Simulation summary

Compound, Space group, System, Theory, Workfunction [eV]
ordered W0.125Mo0.875, "R-3m, no. 166", (12-32) surface plane, r2SCAN meta-GGA, 4.05
Mo4VSi3, "I4/mcm, no. 140", (110) surface plane, r2SCAN meta-GGA, 4.79
Y3Rh3Ga8, Immm, (123) surface, r2SCAN meta-GGA, 4.16
Ti5Si3B, P63/mcm, (0001) surface, r2SCAN meta-GGA, 3.41